Simulation summary

Q: What does r2SCAN give for lithium borocarbide (LiBC) in #109?
A: The modulus of rigidity is 159 GPa and the Young's modulus is 378 GPa.

Task: estimate the r2SCAN result for AlCo3Hf2 in #164.
Answer: net magnetic moment μ 0.33 Bohr magnetons per atom

Q: What does r2SCAN give for Cu2Hf2O5 in C2/c?
A: The ρ is 7.78 g/cm^3, the energy above the convex hull of competing phases is 67 meV per atom and the cohesive energy E_c is 6.50 eV atom⁻¹.

Q: What does r2SCAN give for W2TaN5 in #156?
A: The ρ is 13.02 g/cm^3 and the cohesive energy E_c is 6.52 eV atom⁻¹.

Q: What does r2SCAN+U give for LiMnOF in P3m1?
A: The ρ is 3.29 g/cm^3 and the energy above the convex hull of competing phases is 116 meV per atom.

Q: What does r2SCAN+rVV10 give for HfGa2ZnS6 in #5?
A: The net magnetic moment μ is 0.00 Bohr magnetons per atom.

Q: What does r2SCAN give for Pd11Ni3Sb2 in #12?
A: The ρ is 11.20 g/cm^3, the energy above the convex hull of competing phases is 38 meV per atom, the cohesive energy E_c is 4.21 eV atom⁻¹ and the DOS(E_F) is 0.58 per eV per atom.

Q: What does r2SCAN give for AlMn6Ge in #123?
A: The net magnetic moment μ is 0.39 Bohr magnetons per atom.

Task: estimate the r2SCAN result for MnCo3N4 in #215.
Answer: formation enthalpy -0.05 eV atom⁻¹

Q: What does r2SCAN give for barium acetylide (BaC2) in #63?
A: The ρ is 5.06 g/cm^3, the energy above the convex hull of competing phases is 208 meV per atom, the cohesive energy E_c is 5.68 eV atom⁻¹ and the DOS(E_F) is 0.14 per eV per atom.
Experiment gives BaC2 (tetragonal, I4/mmm) a density of 3.895 g/cm³ (X-ray).

Task: estimate the r2SCAN+rVV10 result for GaHoBr6 in #14.
Answer: volume 33.6 Å³/atom

Q: What does r2SCAN+rVV10 give for PtTi2Te4 in C2/m (remark: the magnetic order is undecided)?
A: The net magnetic moment μ is 0.03 Bohr magnetons per atom.

Task: estimate the r2SCAN result for TiMo4Ga2 in P2/c.
Answer: net magnetic moment μ 0.00 Bohr magnetons per atom

Q: What does r2SCAN give for SnFe7 in #229?
A: The formation enthalpy is 0.07 eV atom⁻¹.

Q: What does r2SCAN+U give for CuMg3Ni2O6 in Cm?
A: The modulus of rigidity is 107 GPa and the Young's modulus is 268 GPa.

Task: estimate the r2SCAN result for Ti4RhN3 in #166.
Answer: formation enthalpy -1.60 eV atom⁻¹

Q: What does r2SCAN give for KCs5AsI3 in #26 (spin polarisation off)?
A: The ρ is 3.51 g/cm^3 and the cohesive energy E_c is 2.28 eV atom⁻¹.

Q: What does r2SCAN give for CaFe2O4 in R-3m?
A: The volume is 12.3 Å³/atom.

Task: estimate the r2SCAN+rVV10 result for PdLa2S5 in #7.
Answer: ρ 5.19 g/cm^3, energy above the convex hull of competing phases 30 meV per atom and cohesive energy E_c 5.26 eV atom⁻¹

Task: estimate the r2SCAN+U result for VCaHSiO4 in #15.
Answer: calculated band gap 1.86 eV

Task: estimate the r2SCAN result for rubidium ferrite (RbFeO2) in #33.
Answer: ρ 4.21 g/cm^3 and cohesive energy E_c 4.56 eV atom⁻¹

Q: What does G0W0@HSE06 give for CdSe in I432 (start: HSE06)?
A: The min. E_g^dir (G0W0, HSE06 start) is 2.18 eV and the minimum direct gap minus fundamental gap (G0W0 on HSE06) is 0.00 eV.
Measurements on CdSe (hexagonal, P63mc) find a band gap of 1.74 eV.

Task: estimate the r2SCAN result for MgAg2O2 in #164.
Answer: calculated band gap 0.33 eV

Q: What does r2SCAN+U give for FeVF7 in Imma?
A: The ρ is 3.10 g/cm^3.